Q: What does DFT (PBEsol) give for MgSe (space group R3m) (remark: without LO-TO splitting)?
A: The highest-frequency Γ mode without LO–TO splitting is 307 cm⁻¹.

Task: estimate the PET-OMat-S (machine-learned potential) result for the Ti-Ta-Mo compound TiTa4Mo (space group C2/m, no. 12) (+1.5% uniaxial strain along [100], other dimensions held) (remark: without LO-TO splitting).
Answer: highest-frequency Γ mode without LO–TO splitting 219 cm⁻¹

Task: estimate the rVV10 result for InSbSe3 (space group Cmc21, no. 36) (remark: without LO-TO splitting).
Answer: highest-frequency Γ mode without LO–TO splitting 205 cm⁻¹

Task: estimate the hybrid DFT (HSE06) result for the Ca-Zn-Sn compound CaZnSn (space group P63mc, no. 186) (at 1.5 GPa) (remark: without LO-TO splitting).
Answer: highest-frequency Γ mode without LO–TO splitting 232 cm⁻¹